crystal; system; functional; remark; result
amorphous SiO2 with 2.1 OSiMe3 and 2.1 OH per nm²; etch step (*O)3Si(OSi(CH3)3) + HF(g) + HF(g) → (*O)2SiF(OSi(CH3)3) + *OH + HF(g) (HF breaking the Si-O back bond, with a second HF as the proton's relay), at the Si that starts bonded to O at 1.60, O at 1.60, O at 1.66 and O at 1.66 Å, whose 1.66 Å bond breaks, 1.45 nm² cell; HSE06-D3(BJ)//r2SCAN+rVV10; "one patch of a glass that a learned potential made; one site of one small amorphous model; the reference surface relaxed to a lower form"; "computed band gap of the thin slab before the reaction step, including surface states 6.56 eV; slab HOMO energy vs. vacuum before the reaction step -7.63 eV; E_LUMO − E_vac of the slab before reaction -1.07 eV; computed energy gap Eg of the thin slab with its surface states at the transition state 6.48 eV; computed thin-slab E_gap incl. surface states after reaction and desorption of any volatile product 6.65 eV; highest occupied eigenvalue of the reacted slab, referenced to the vacuum level, with no gas-phase products present -7.51 eV"
Al vacancy in the near-interface region of Si3N4 on polar-face Al0.25Ga0.75N; 5.8 Å from interface 1 toward the Al0.25Ga0.75N bulk, metal-polar (0001) Al0.25Ga0.75N/Si3N4 boundary, bonds to 4 N; TASK; "one site in one model; shallow levels aren't counted; the defect moves or rebonds away from this site; a broken-symmetry spin state"; "stable charge state q at EF = EV (Al0.25Ga0.75N) 3 e; most stable defect charge when the Fermi energy is at the bottom of the Al0.25Ga0.75N conduction band -3 e"
the aqueous conversion of [Zr(C5H8NO4)(OH)3(H2O)] (distorted octahedral, singlet, ligand bound by 2 carboxyl O, protonated at amine N) to [Zr(C5H7NO4)(OH)2(H2O)2] (pentagonal bipyramidal, singlet, ligand bound by 1 amine N and 2 carboxyl O); "balanced by liquid water; ligand, in any protonation state: L-glutamate"; ωB97M-V/SMD//B3LYP-D4 with no outer waters; not checked against measurements; ΔG° at 25 °C 5.3 kJ/mol
the aqueous oxidation of the Si-H bond of Si(GeH3)3-H (a cluster model of SiGe) by H2O2 with F⁻; 3 further explicit waters, etchant at 1 mol/L, its parts already together, multistep oxidation; LC-ωPBE-D3(BJ)/SMD//B3LYP-D4; this method missed its lab check; "complexation free energy at 25 °C (reactant complex minus separated reactants) 20.8 kJ/mol; Gibbs free energy of the first transition state (Si-F bond formation) relative to the separated reactants at 25 °C 64.4 kJ/mol; Gibbs free energy change for forming the intermediate adduct from the separated reactants at 25 °C 57.5 kJ/mol; Gibbs free energy of TS2 (H–O formation, Si–H and O–O cleavage, H transfer) relative to the separated reactants at 25 °C 157.9 kJ/mol; product-complex free energy at 25 °C, referenced to the free reactants -384.4 kJ/mol"